Calculated properties

hexagonal Sc5Si3(0001)/cubic PoO2(111) interface by r2SCAN+rVV10 (remark: this method failed a lab check: work of separation) → work of separation 4.87 J/m²
monoclinic Pt5Se4(001)/orthorhombic Ag2BaSnS4(001) interface by r2SCAN+rVV10 (remark: this method failed a lab check: work of separation) → work of separation 0.60 J/m²
P6/mmm YB2(10-11) on Pnma LaLuO3(100) by r2SCAN+rVV10 (remark: this method failed a lab check: work of separation) → work of separation 1.55 J/m²
cubic MgAg(111)/hexagonal CdS(10-10) interface by r2SCAN+rVV10 (remark: this method failed a lab check: work of separation) → work of separation 1.18 J/m²
InSe(0001) (P63/mmc)/cubic GaAs(111)B interface by r2SCAN+rVV10 → work of separation 0.34 J/m², shortest distance across 2.53 Å, interface dipole -0.56 eV
R-3c CaCO3(10-14) on Cmc21 Si2N2O(110) by r2SCAN+rVV10 → work of separation 1.61 J/m², shortest distance across 1.73 Å, interface dipole -1.66 eV
BL InBr3 by r2SCAN+rVV10 → work of separation 0.177 J/m², shear stiffness 8.9 GPa/nm, gap between the layers' outermost nuclei 3.206 Å
orthorhombic V2MoO8(010)/hexagonal CuI(10-10) interface by r2SCAN+rVV10 → work of separation 0.63 J/m², shortest distance across 1.90 Å, interface dipole 2.10 eV
4H SiC(0001)A/rhombohedral RbSmO2(0001) interface by r2SCAN+rVV10 → work of separation 0.44 J/m², shortest distance across 3.30 Å, interface dipole 3.05 eV
monoclinic AlGa3N4(010) [wurtzite (11-20)]/cubic ZnS(100) interface by r2SCAN+rVV10 → work of separation 1.63 J/m², shortest distance across 1.92 Å, interface dipole 0.57 eV
tetragonal NiF2(100)/cubic SrTiO3(110) interface by r2SCAN+rVV10 → work of separation 1.96 J/m², shortest distance across 1.94 Å, interface dipole 1.60 eV
bcc V(110)/tetragonal AlInAs2(100) [zincblende (110)] interface by r2SCAN+rVV10 (remark: this method failed a lab check: work of separation) → work of separation 2.96 J/m²
tetragonal ZrH2(101)/tetragonal SrS2(112) interface by r2SCAN+rVV10 (remark: this method failed a lab check: work of separation) → work of separation 1.47 J/m²
Ru(0001) on a rock salt-type LiF(001) substrate by r2SCAN+rVV10 (remark: this method failed a lab check: a work of adhesion's change between two substrates) → work of separation 0.41 J/m², work of adhesion (at most twice the metal's surface energy) 0.41 J/m², contact angle 151 degrees
orthorhombic TiGe2(111)/SnSe(111) (Cmcm) interface by r2SCAN+rVV10 (remark: this method failed a lab check: work of separation) → work of separation 0.74 J/m²
P-6m2 MoP(10-11) on Cmcm TaB(001) by r2SCAN+rVV10 → work of separation 5.91 J/m², shortest distance across 2.32 Å, contact potential 0.68 eV